We ran r2SCAN with HSE06 band edges on largely disordered Ti3Cd on amorphous ZrO2 with 4.5 O/nm² between them (remark: a learned potential made the glass; doubtful) and found that its barrier height ΦBp is 4.239 eV.
We ran r²SCAN on BAs(001) covered by HfSi and found that its interfacial energy is 0.85 J m-2.
We ran HSE06 + SOC on an Al₀.₅In₀.₅P/GaP₀.₃₁₂₅As₀.₆₈₇₅ heterostructure, strained to GaAs (001) and found that its conduction band discontinuity ΔEc (positive if higher in the second layer) is 0.024 eV, its valence band discontinuity ΔEv (positive if higher in the first layer) is -0.674 eV, its calculated band gap of the first layer is 2.199 eV and its calculated band gap of the second layer is 1.550 eV.
We ran HSE on Y in place of Ni at the interface of NiSi0.5Ge0.5(10-1) on Si0.5Ge0.5(111) (1.88×10¹⁴ per cm²) (remark: another sort of site lies lower; a lone dopant may differ; an idealized interface; the same calculation in r2SCAN failed its lab check) and found that its Schottky barrier height for electrons is 0.35 eV and its p-type Schottky barrier height is 0.57 eV.
We ran r2SCAN+rVV10 on Pnma PtSi(101) on Ia-3 La2O3(110) (remark: this method failed a lab check: work of separation) and found that its interfacial work of separation is 1.23 J m-2.
When InGaN₂(100) (Pmc2₁) [wurtzite (11-20)] on top of InN(10-10) (P6₃mc) is calculated with r2SCAN+rVV10 with HSE06 band edges, the valence band discontinuity ΔEv (positive if higher in the film) is 0.23 eV and the conduction band discontinuity ΔEc (positive if higher in the film) is 1.14 eV.
We ran r2SCAN+rVV10 with HSE06 band edges on I-42d MgGeP2(100) on I-42d ZnSiAs2(100), fit 3 (remark: not checked against measurements) and found that its valence band discontinuity ΔEv (positive if higher in the film) is -0.70 eV and its conduction band discontinuity ΔEc (positive if higher in the film) is -0.31 eV.
When the Cu₂CdSiTe₄(110) (I-42m)/CsGeI₃(11-20) (R3m) interface is calculated with r2SCAN+rVV10, the interfacial work of separation is 0.42 J m-2, the shortest nearest-neighbour distance across the interface is 2.46 Å and the interface dipole potential step ΔV is -0.08 eV.